LDA predicts that Sr₂Mn₂OSe₂F₂ in I4/mmm has a largest spin moment on one atom of 4.056 μB. vdW-DF2 predicts that LaAgTe (lanthanum silver telluride) in P4/nmm has a calculated band gap of 0.00 eV. PBEsol predicts that GaSc₃N₃As in P3m1 has an energy of formation of -1.04 eV per atom. PET-OMat-S (machine-learned potential) gives BaPt₂As (barium platinum arsenide) in I4̄2d (at 0.5 GPa) a volume of 28.3 Å³ per atom.